S-substituted MgO(100) (8.5 O per nm² replaced, starting from the bare surface), surface area of 1.41 nm² per cell | r2SCAN+rVV10 (remark: a rebuilt layer, which a real surface needn't reach; from a provisional projection) | ICOHP_avg,before of retained Mg–O back bonds for surface Mg that ends up bonded to 2 added S: -1.34 eV | avg. ICOHP (Mg–O back bonds, intact), after modification, surface Mg bound to 2 added S: -1.36 eV
initially bare tetragonal SrTiO3(001), TiO2-ended, after replacing 7.4 O per nm² by 2 Cl each, 1.21 nm² cell | r2SCAN+rVV10 (remark: a rebuilt layer, which a real surface needn't reach; from a provisional projection) | mean pre-modification ICOHP of the unbroken back bonds to O for a lifted surface Ti atom that binds 3 added Cl: -4.58 eV | mean ICOHP of unbroken Ti–O backbonds after surface modification (lifted surface Ti bound to 3 added Cl): -6.93 eV
surface obtained from bare rutile SnO₂(110) by removing 4.7 O per nm² and incorporating 2 Br for every O lost, surface area of 1.29 nm² per cell | r2SCAN+rVV10 (remark: from a provisional projection; sensitive to the slab's thickness) | ICOHP_avg,before of retained Sn–O back bonds for surface Sn that ends up bonded to 1 added Br: -5.00 eV | avg. ICOHP (Sn–O back bonds, intact), after modification, surface Sn bound to 1 added Br: -4.42 eV
hexagonal La₂O₃(0001), clean at the outset, after O→Cl exchange of 3.3 O per nm² with 2 Cl per O removed, surface area of 1.20 nm² per cell | r2SCAN+rVV10 (remark: a rebuilt layer, which a real surface needn't reach; from a provisional projection) | ICOHP_avg,before of retained La–O back bonds for surface La that ends up bonded to 3 added Cl: -2.80 eV | avg. ICOHP (La–O back bonds, intact), after modification, surface La bound to 3 added Cl: -4.32 eV
initially bare α-Al2O3(1-102), after replacing 12.3 O per nm² by S, 1.22 nm² cell | r2SCAN+rVV10 (remark: a rebuilt layer, which a real surface needn't reach; from a provisional projection) | ICOHP_avg,before of retained Al–O back bonds for surface Al that ends up bonded to 1 added S: -4.55 eV | avg. ICOHP (Al–O back bonds, intact), after modification, surface Al bound to 1 added S: -5.52 eV
monoclinic WO₃ with 0.9 S-for-O substitutions per nm² on its originally clean (001) facet, surface area of 1.08 nm² per cell | r2SCAN+rVV10 (remark: from a provisional projection) | ICOHP_avg,before of retained W–O back bonds for surface W that ends up bonded to 1 added S: -5.45 eV | avg. ICOHP (W–O back bonds, intact), after modification, surface W bound to 1 added S: -5.46 eV
fluorinated anatase TiO₂(001) slab with 4.7 terminal F nm⁻², in which 3.1 O nm⁻² have been exchanged, each for 2 F, surface area of 1.28 nm² per cell | r2SCAN+rVV10 (remark: a rebuilt layer, which a real surface needn't reach; from a provisional projection) | ICOHP_avg,before of retained Ti–O back bonds for surface Ti that ends up bonded to 1 added F: -4.30 eV | avg. ICOHP (Ti–O back bonds, intact), after modification, surface Ti bound to 1 added F: -4.40 eV
reconstructed α-cristobalite SiO₂(101) with NH₂, after adsorbing 4.9 HCl per nm², surface area of 1.63 nm² per cell | r2SCAN+rVV10 (remark: from a provisional projection; the surface is metastable, as it has a lower form) | ICOHP_avg,before of retained Si–O back bonds for surface Si that ends up bonded to 1 added Cl: -8.87 eV | avg. ICOHP (Si–O back bonds, intact), after modification, surface Si bound to 1 added Cl: -8.96 eV
rutile GeO₂(110) fluorinated to 5.6 terminal and 5.6 bridging F/nm² and then modified by replacing 0.9 O/nm² at 2 F per O removed, surface area of 1.07 nm² per cell | r2SCAN+rVV10 (remark: a rebuilt layer, which a real surface needn't reach; from a provisional projection; sensitive to the slab's thickness) | ICOHP_avg,before of retained Ge–O back bonds for surface Ge that ends up bonded to 1 added F: -5.27 eV | avg. ICOHP (Ge–O back bonds, intact), after modification, surface Ge bound to 1 added F: -5.55 eV